Within r2SCAN-D4/SMD//B3LYP-D4, the oxidation of the Ge–Si bond in the SiGe cluster model GeH3-SiH3 by HO2⁻ in water (3 additional explicit water molecules, 1 M etchant, stepwise oxidation) (remark: this method missed its lab check; the change with temperature is unreliable; ωB97M-V's barriers for Ge and SiGe are far above those from measured etch rates) is found to have a log10 k (Eyring, per bond, k in s⁻¹, 80 °C, 1 M etchant) of 7.0.
LuPtIn [P-62m] (r2SCAN structure) was studied in PBEsol + Boltzmann transport with a constant relaxation time (remark: the same calculation in r2SCAN missed its lab check on Hall coefficients for a constant mean free path; so anisotropic that a polycrystal's value can lie far from the mean), where its weak-field ordinary Hall coefficient at 295 K with the magnetic field along the a axis equals 3.10 ×10⁻¹⁰ m³/C, its low-field ordinary RH (295 K, H ∥ c) equals 18.2 ×10⁻¹⁰ m³/C and its ordinary RH at 295 K (low-field limit, directional average, negative if electron-like) equals 8.14 ×10⁻¹⁰ m³/C.
Hf0.5Zr0.5O2:La (Pca2₁, 6.25% cation-site substitution, 1.56% of O sites vacant for charge balance) ((001) film, +2% biaxial strain, Hf15Zr15La2O63 SQS cell, homogeneous polarization switching via the tetragonal phase) was studied in HSE06 on r2SCAN+rVV10 geometries (remark: the tetragonal structure is no minimum here, so the path may pass by others), where its calculated band-gap energy (at the transition state) equals 5.04 eV.
wurtzite-type AlN with magnesium substituted on 25% and tantalum on 12.5% of the cation sites ((0001) film, +3% biaxial strain, one Al30Mg12Ta6N48 SQS, single-domain) was studied in LDA (remark: the same calculation in r2SCAN+rVV10 missed its lab check; functionals disagree widely), where its effective thin-film piezoelectric coefficient d33,f (substrate-clamped, along the surface normal) equals 45.58 pm/V.
Within r2SCAN, non-polar orthorhombic HfO2 (space group Pbcn) doped with 6.25 cat.% Al and charge-balanced by oxygen vacancies on 1.56% of oxygen sites (epitaxially strained to the (001) plane of the polar phase at 0% biaxial strain, in its own lowest-energy orientation, single Hf30Al2O63 SQS) (remark: not checked against measurements) is found to have a calculated band-gap energy (counting any defect levels) of 4.32 eV.
An aluminum substitutional on nitrogen (Al_N) in Nb2N [P-31m] (lowest-energy inequivalent site, rich limits bounded by the elemental phases or spontaneous vacancy formation, competing compounds not considered) was studied in optB86b-vdW on r2SCAN geometries (remark: not checked against measurements), where its heat of solution of bulk aluminum at the Nb-rich limit equals 3.56 eV and its heat of solution of bulk aluminum at the N-rich limit equals 6.71 eV.
Within r2SCAN-D4//ωB97X-D3(BJ), the reactant complex (RC) for the ligand-exchange reaction NbF5 + Al(CH3)2Cl → NbClF4 + Al(CH3)2F in the gas phase (2S+1 = 1) (remark: not checked against measurements) is found to have a relative enthalpy at 298 K (vs. separated reactants) of -92.8 kJ/mol.
Mo-doped polar orthorhombic (Pca2_1) HfO2 with Mo on 6.25% of the cation sites and compensating vacancies on 3.12% of the cation sites (unstressed, disorder represented by a single Hf29Mo2O64 quasirandom cell) was studied in HSE06 (remark: not checked against measurements), where its arithmetic mean of the Voigt and Reuss bulk moduli equals 158 GPa and its shear modulus (Voigt–Reuss–Hill average) equals 97 GPa.
Within HSE06 on r2SCAN+rVV10 geometries, the (10-10)-oriented 180° domain wall in MgS with the wurtzite structure (IDB* model of the zigzag inversion domain boundary, ε11 = ε22 = -3% (3 = polar axis)) (remark: not checked against measurements; small changes of the gap are unreliable) is found to have a calculated band-gap energy (of a single domain, on the supercell's k-mesh) of 4.63 eV, a calculated band-gap energy (with the walls, on the supercell's k-mesh) of 4.68 eV, an upward shift of the valence band top from its single-domain position of -0.01 eV and a conduction band edge relative to a single domain's of 0.03 eV.
The reaction Zr* + 4 F* + 2 SiCl4(g) → Zr vacancy + ZrF2Cl2(g) + 2 SiFCl3(g) at a top Zr atom (originally bonded to 6 F) on (-111) face of β-ZrF4 (surface unit cell of 1.80 nm²) was studied in RPBE//r2SCAN+rVV10 (remark: r2SCAN+rVV10 missed its lab check on which materials etch), where its overall energy of reaction per atom etched equals 0.08 eV.
Si in solid solution in TaC [Fm-3m] (chemical potentials bounded by the elemental phases or spontaneous vacancy formation, competing compounds not considered) was studied in PBEsol on r2SCAN geometries (remark: not checked against measurements), where its Q_int (equilibrium, Ta-rich, from the most stable site) equals 7.99 eV and its Q_int (equilibrium, C-rich, from the most stable site) equals 8.42 eV.
Within HSE06 on r2SCAN geometries, an O atom (bonded to 2 In and 1 Ga; 3.88 Å from the defect) at an O vacancy (charge 0; the missing O was bonded to 3 In and 1 Ga; nearest metals In at 1.7 Å, In at 2.2 Å, Ga at 2.2 Å, In at 2.3 Å and Ga at 3.5 Å) in a-InGaZnO4 (remark: such values missed their lab check; a learned potential made the glass; it may ionize in a larger cell) is found to have a NQCC C_Q for ¹⁷O of 5.09 MHz.